First-principles data

Calculations on full-Heusler Rh2MnSb (Fm-3m) with r2SCAN meta-GGA yield a magnetic moment of 1.38 μB/atom.
With r2SCAN meta-GGA, we obtain for Cr$_2$B (C2/m) a magnetic moment of 0.00 μB/atom.
With r2SCAN meta-GGA, we obtain for Ni$_{12}$FeMn$_3$ (P4/mmm) a magnetic moment of 1.37 μB/atom.
With r2SCAN meta-GGA, we obtain for Al$_2$Eu$_3$Ge$_4$ (C2/m) a magnetic moment of 2.33 μB/atom.
With r2SCAN meta-GGA, we obtain for Mg$_8$Ce$_5$Ge$_8$ (C2/m) a magnetic moment of 0.27 μB/atom.
With r2SCAN+U, we obtain for SnMnSr$_4$O$_8$ (P4/mmm) a magnetic moment of 0.00 μB/atom.
With r2SCAN meta-GGA, we obtain for ZnSc$_3$ (Immm) a magnetic moment of 0.00 μB/atom.
Calculations on Mn$_4$BiCa$_3$O$_{12}$ (Pm) with r2SCAN+U yield a magnetic moment of 0.65 μB/atom.
Calculations on Co$_2$CdF$_6$ (P-31m) with r2SCAN+U yield a magnetic moment of 0.00 μB/atom.
With r2SCAN meta-GGA, we obtain for RhCo$_4$Hf (F-43m) a magnetic moment of 1.18 μB/atom.
With r2SCAN meta-GGA, we obtain for CsRuAs$_2$O$_8$ (P-3) a magnetic moment of 0.00 μB/atom.
Calculations on Na3PuO4(OH)2 (Fdd2) with r2SCAN+U yield a magnetic moment of 0.08 μB/atom.